Calculated properties

[r²SCAN+SOC] hexagonal LaPdIn in P-62m, no. 189, (10-10) slab, 13.1 Å thick: calculated band gap = 0.00 eV
[DFT (LDA)] InSn3Bi in P21/m, (001) surface, 8.7 Å film: calculated band gap = 0.00 eV
[HLE16] Zr2N2O in I4/mmm, (100) surface, 12.0 Å film: calculated band gap = 1.90 eV
[vdW-DF-cx] tetragonal RhPt in I4_1/amd, no. 141: calculated band gap = 0.00 eV
[vdW-DF3-opt1] rhombohedral HfPt2S6 in R-3, no. 148: calculated band gap = 1.13 eV
[DFT-HSE06] orthorhombic Pd5Ag3 in Fmmm, no. 69, (110) slab, 6.8 Å thick: calculated band gap = 0.00 eV
[HISS] MgSc4PtCu2 in R-3m: calculated band gap = 0.00 eV
[HISS] tetragonal ZrAg5 in P4/mmm, no. 123, (110) slab, 6.2 Å thick: calculated band gap = 0.00 eV
[DFT-HSE06] tetragonal BeZnSn2As4 in I-42m, no. 121, (100) slab, 11.5 Å thick: calculated band gap = 0.35 eV
[HISS] orthorhombic ordered CdSe0.4Te0.6 in Imm2, no. 44, (100) slab, 9.0 Å thick: calculated band gap = 2.48 eV [experimental value: bulk CdSe0.4Te0.6 (alloy): band gap = 1.32 eV (minimum of gap versus composition)]
[HSE12] trigonal BaLa2Se3 in P-3m1, no. 164, (10-10) slab, 3.8 Å thick: calculated band gap = 0.00 eV
[DFT-HSE06] monoclinic Li3Lu3Se5S in Cm, no. 8: calculated band gap = 2.55 eV